- BiInSn2S5 (Cmc21): r2SCAN+rVV10 conduction-band mass along the layers 0.34 m_e, electron effective mass mn* (density of states) 1.1 m_e, electron effective density of states (Nc) at room temperature 2.9e+19 cm⁻³, energy offset of the second conduction band from the first 0.13 eV, mh* 0.98 m_e, in-plane hole effective mass m*h,∥ 0.75 m_e
- Tl2CeNpSe4 (P2/m): r2SCAN+rVV10 E_hull 0.0 meV atom⁻¹, cohesive energy Ec 4.57 eV per atom, crystal density 7.49 g/cc
- V2CSe2 (No. 164): r2SCAN+rVV10 main component Vzz of the EFG tensor at Se -14.3 ×10²¹ V/m², ηQ(Se) 0.03
- ZrTi3Ru2 (No. 123): r2SCAN meta-GGA Drude plasma energy ħΩ_p 3.87 eV, r.m.s. Fermi speed 3.86 ×10⁵ m/s, bulk resistivity × electron mean free path 13.5 ×10⁻¹⁶ Ω m², smallest intraband plasma frequency 3.13 eV, ωp,max 4.19 eV, ρλ product along the best axis 11.6 ×10⁻¹⁶ Ω m²
- Ca2Ni3RhSb4 (No. 115): r2SCAN meta-GGA N(EF) including spin-orbit coupling 0.64 per eV per atom
- Ba2LaIrO6 (No. 225): r2SCAN meta-GGA ΔEf -2.5 eV per atom
- ScHf3Si4 (No. 6): r2SCAN meta-GGA elastic constant C44 143 GPa, elastic constant C55 91.7 GPa, elastic constant C66 73.6 GPa, elastic constant C15 2.1 GPa, elastic constant C25 1.3 GPa, elastic constant C35 3.3 GPa
- Mo2FeB2 (No. 71): r2SCAN meta-GGA ε″ (interband, 3 eV) 19, ε″ (interband, 5 eV) 13
- C14H15BrINO2 (P-1): r2SCAN+rVV10 absolute value of the nuclear quadrupole coupling constant of iodine 1879 MHz, highest I NQR frequency 563 MHz, main component Vzz of the EFG tensor at Br 73.5 ×10²¹ V/m², ηQ(Br) 0.11, absolute value of the nuclear quadrupole coupling constant of bromine 549 MHz, highest Br NQR frequency 275 MHz
- C15 Laves phase CeMg2: r2SCAN meta-GGA Ce 5d electron count per atom (filled states) 2.7, occupied Ce 5d band center relative to the Fermi level -1.12 eV, Ce 4f electron count per atom (filled states) 1.2, occupied Ce 4f band center relative to the Fermi level -0.52 eV
- double perovskite Sr2CoUO6: r2SCAN+U calculated smallest direct band-gap energy Eg,dir 1.83 eV, calculated energy gap including spin-orbit interaction 1.60 eV
- Sr2TeAt2 (No. 164): HSE06 hybrid DFT calculated band gap 3.3 eV